Simulation summary

When the neutral Al vacancy (next to 2 Al and 10 Ni) in Ni$_7$Al$_3$ in C2/m (30-atom cell) is calculated with DFT-HSE06, the electronic density of states near the Fermi level (within about 0.4 eV) is 0.510 states/eV per atom.
We ran vdW-DF2 on a substitutional Mg impurity at the Cu site in Cu$_2$GeS$_2$Se in Imm2 (1 in 10) and found that its electronic density of states near the Fermi level (within about 0.4 eV) is 0.126 states/eV per atom.
We ran DFT-r2SCAN on a substitutional Mn impurity at the Ti site in Ti$_2$NbSi$_2$ in P4/mbm (1 in 12) and found that its electronic density of states near the Fermi level (within about 0.4 eV) is 0.485 states/eV per atom, its DOS spin polarization near E$_F$ is 6.30 %, its net magnetic moment of the simulation cell (spin only) is 2.488 μ_B and its maximum local spin moment is 3.256 μ_B.
When Pd substituting for Ni (9-fold site) in Hf2TiPt2Ni2As4 in Pm (1 in 6) is calculated with N12, the electronic density of states near the Fermi level (within about 0.4 eV) is 0.383 states/eV per atom.
When the neutral Ti vacancy in TiV$_4$Mo$_3$ in P4/mmm (32-atom cell) is calculated with rMS-RPBEl, the electronic density of states near the Fermi level (within about 0.4 eV) is 1.190 states/eV per atom.
We ran DFT-HSE06 on Sr$_6$Ga$_9$Al$_{14}$Zn in C222 and found that its electronic density of states near the Fermi level (within about 0.4 eV) is 0.202 states/eV per atom.
We ran r2SCAN+SOC on a substitutional Sn impurity at the Al site (5-fold site) in BaZnAl$_3$ in I4mm (1 in 15) and found that its electronic density of states near the Fermi level (within about 0.4 eV) is 0.316 states/eV per atom.
When NbRuCo$_4$ in F$\bar{4}$3m is calculated with DFT-r2SCAN, the electronic density of states near the Fermi level (within about 0.4 eV) is 0.876 states/eV per atom, the DOS spin polarization near E$_F$ is -48.13 % and the maximum local spin moment is 1.909 μ_B.
We ran MGGAC on the neutral Ge vacancy in SrRhGeSi$_2$ in I4mm (25-atom cell) and found that its electronic density of states near the Fermi level (within about 0.4 eV) is 0.377 states/eV per atom.
When CrMnIrSi in F$\bar{4}$3m is calculated with DFT-PBEsol (remark: doubtful), the electronic density of states near the Fermi level (within about 0.4 eV) is 0.374 states/eV per atom, the DOS spin polarization near E$_F$ is 73.48 % and the maximum local spin moment is 2.810 μ_B.
When Co$_6$Al$_5$CdSi$_3$ in P31m (far pair) is calculated with DFT (LDA), the electronic density of states near the Fermi level (within about 0.4 eV) is 0.616 states/eV per atom.
When a substitutional Pt impurity at the Pd site (8-fold site) in MgY$_2$Pd$_3$Al$_4$ in P$\bar{4}$m2 (1 in 12) is calculated with DFT-HSE06, the electronic density of states near the Fermi level (within about 0.4 eV) is 0.473 states/eV per atom.
We ran r2SCAN+SOC on Sr$_2$Rh$_4$Sn$_3$Bi in P$\bar{4}$m2 and found that its electronic density of states near the Fermi level (within about 0.4 eV) is 0.561 states/eV per atom.
We ran r2SCAN+SOC on a substitutional vanadium impurity at the Ti site (8-fold site) in Ti$_5$Ge$_3$O in P6$_3$/mcm (1 in 20) and found that its electronic density of states near the Fermi level (within about 0.4 eV) is 0.523 states/eV per atom.
We ran DFT-PBEsol on a neutral Te antisite on the Ag site in AgCuSnTe$_3$ in P2$_1$/m (24-atom cell) and found that its electronic density of states near the Fermi level (within about 0.4 eV) is 0.454 states/eV per atom.
We ran HSE06+D3(BJ) on a substitutional Cl impurity at the Se site (site 1 of 2) in TiPt$_2$S$_2$Se$_4$ in P$\bar{3}$m1 (1 in 16) and found that its electronic density of states near the Fermi level (within about 0.4 eV) is 0.278 states/eV per atom.
We ran DFT-HSE06 on the neutral Ir vacancy in IrPd$_3$ in I4/mmm (32-atom cell) and found that its electronic density of states near the Fermi level (within about 0.4 eV) is 0.870 states/eV per atom.
When a substitutional Ni impurity at the Hf site in 1T-HfTe$_2$ in P$\bar{3}$m1 (1 in 9) is calculated with OFR2, the electronic density of states near the Fermi level (within about 0.4 eV) is 0.328 states/eV per atom.
We ran DFT-PBEsol on Ta$_2$Mo$_2$Si$_2$BC$_5$ in P3m1 (far pair) and found that its electronic density of states near the Fermi level (within about 0.4 eV) is 0.473 states/eV per atom.
We ran DFT-PBEsol on a substitutional Rh impurity at the Co site in L21 Co$_2$MnGa (1 in 16) and found that its electronic density of states near the Fermi level (within about 0.4 eV) is 0.681 states/eV per atom, its DOS spin polarization near E$_F$ is 60.01 %, its net magnetic moment of the simulation cell (spin only) is 32.6 μ_B and its maximum local spin moment is 2.698 μ_B.
When Hf$_3$Pt$_2$PdZnIn$_2$ in Cm is calculated with HISS, the electronic density of states near the Fermi level (within about 0.4 eV) is 0.228 states/eV per atom.
We ran DFT-r2SCAN on a neutral Mg antisite on the Au site (site 3 of 3) in Sr$_2$MgAu$_4$Ge$_3$ in P$\bar{4}$m2 (30-atom cell) and found that its electronic density of states near the Fermi level (within about 0.4 eV) is 0.384 states/eV per atom.
We ran DFT (LDA) on ordered Hf$_2$Se$_{0.5}$S$_{0.5}$ in P$\bar{6}$m2 and found that its electronic density of states near the Fermi level (within about 0.4 eV) is 0.485 states/eV per atom.
When Hf substituting for Sr in SrZn4Ge3 in P4/mmm (25% Hf) is calculated with DFT-r2SCAN, the electronic density of states near the Fermi level (within about 0.4 eV) is 0.230 states/eV per atom.